HSE06 run on kyawthuite (BiSbO4) in C2/c, no. 15 finished: E_form = -1.34 eV atom⁻¹
r2SCAN+rVV10 run on Lu6WO12 in R-3, no. 148 finished: E_form = -3.64 eV atom⁻¹
r2SCAN+U run on Cu2NiSiO5 in C2/c, no. 15 finished: E_form = -1.44 eV atom⁻¹
HSE06 run on CsTlHg2S4 in I222, no. 23 finished: E_form = -0.50 eV atom⁻¹
r2SCAN+rVV10 run on Ba4SnSb in I4mm, no. 107 finished: E_form = -0.88 eV atom⁻¹
r2SCAN run on La3P2Te in C2/m, no. 12 finished: E_form = -1.88 eV atom⁻¹
r2SCAN run on Y2ZnTe in Cmcm, no. 63 finished: E_form = -0.97 eV atom⁻¹
r2SCAN+U run on LiVSiO4 in Pnma, no. 62 finished: E_form = -2.77 eV atom⁻¹
r2SCAN run on LiBeP in P4/nmm, no. 129 finished: E_form = -0.66 eV atom⁻¹
HSE06 run on KClO4 in F-43m finished: E_form = -0.59 eV atom⁻¹; vs experiment: KClO4 (Pnma): formation enthalpy = -432.75 kJ/mol (298 K)
r2SCAN run on ZrZnGa2 in P4/mmm, no. 123 finished: E_form = -0.53 eV atom⁻¹
r2SCAN0 run on Ca3(BO3)2 in R-3c finished: E_form = -3.18 eV atom⁻¹; vs experiment: formation enthalpy = -3429.1 kJ/mol (298 K)
r2SCAN run on Mn3CoSi4 in R3, no. 146 finished: E_form = -0.34 eV atom⁻¹
r2SCAN+rVV10 run on white P in P-1 finished: E_form = 0.17 eV atom⁻¹; vs experiment: P (red): formation enthalpy = -18.41 kJ/mol (298 K, relative to white phosphorus)
r2SCANh run on Ba8Ti3Nb4O24 in P-3m1 finished: E_form = -3.29 eV atom⁻¹
revTPSS run on ZrCu4Si2 in P42/mnm, no. 136 finished: E_form = -0.44 eV atom⁻¹